First-principles data

nitrogen atom occupying an interstitial hole at the Σ3 (112)[11̄0] symmetric tilt CSL boundary in CsCl-structure NiAl, energetically preferred interstitial position, 0.80 nm² of boundary area per solute atom by DFT-r2SCAN (remark: not checked against measurements) → ΔE for moving the solute from an interstitial site in bulk NiAl to the segregation site (negative = downhill) -0.69 eV
interstitial O at the coincidence interface of NiAl(110) with bcc Ta(110), most stable interstitial site, one solute atom per 0.70 nm², matched at 2:3 surface cells, rotated by 0°, Ta strained by 0.1% and 0.1% by DFT-r2SCAN (remark: not checked against measurements; an idealized interface, with no sites tried inside the Ta) → ΔE for moving the solute from an interstitial site in bulk NiAl to the segregation site (negative = downhill) -3.81 eV